First-principles data

TM predicts that the Mg-Hf-Ti-Ni compound MgHf₃Ti₂Ni₆ (Immm) (remark: doubtful: it includes the strain energy of another functional's geometry) has a mixing enthalpy with respect to Immm MgTi₅Ni₆ and Immm MgHf₅Ni₆ of -3.610 meV per atom.